Calculated properties

When SnGe3 (P3m1) (+0.5% uniaxial strain along [0001]) is calculated with MACE-MPA-0 (machine-learned potential), the volume is 26.3 Å³ per atom.
We ran PET-OMat-S (machine-learned potential) on O6 Pb2 Sn1 Ti1 (P4mm) (under 3 GPa pressure) and found that its volume is 13.3 Å³ per atom.
When ordered Ba₀.₅Sr₀.₅TeO₃ (Pm) (+3% equibiaxial strain in (001), other strain components zero) is calculated with SevenNet-l3i5+D3(BJ) (machine-learned potential), the energy relative to the unstrained cell is 10.92 meV/atom and the mean in-plane stress, positive in tension is 2.989 GPa.
When O3-type NaCrS2 (R-3m) (-2% biaxial strain in the (0001) plane) is calculated with PBE, the calculated band gap is 0.84 eV.
When Au1 Nd1 Pb1 (P6₃/mmc) is calculated with WC, the net moment is 1.23 μB per atom.
When P1 Ta1 (P-6m2) is calculated with PBE, the lowest optical phonon at the zone centre (negative if imaginary) is 329.5 cm⁻¹.
We ran rev-vdW-DF2 on Hf1 Pd1 S4 (P2/m) and found that its mean distance from the S site to its 3 nearest neighbours is 2.486 Å.
When Ge6 La3 Ni1 (Cmcm) is calculated with PBE, the volume is 22.8 Å³ per atom.
We ran LDA on C1 N4 Ti4 V1 (R3m) and found that its volume is 9.1 Å³ per atom.
When Ba1 Li2 O7 Ta2 (I4/mmm) (+1.5% strain along the [110] axis, no transverse cell relaxation) is calculated with PBEsol (remark: doubtful), the hole mass (harmonic mean over directions) is 1.423 m_e.
When Nb1 P1 (I4₁md) (uniaxial [001] strain of +2%) is calculated with PBEsol, the volume is 15.7 Å³ per atom.
We ran PBE on Al2 Br1 P1 (R-3m) (under 1 GPa pressure) and found that its lattice constant a is 3.760 Å, its lattice constant c is 19.93 Å, its density is 3.366 g/cm³, its mean distance to the nearest neighbour is 2.638 Å, its shortest distance from Al to its first shell of neighbours is 2.527 Å and its longest distance from Al to its first shell of neighbours is 2.527 Å.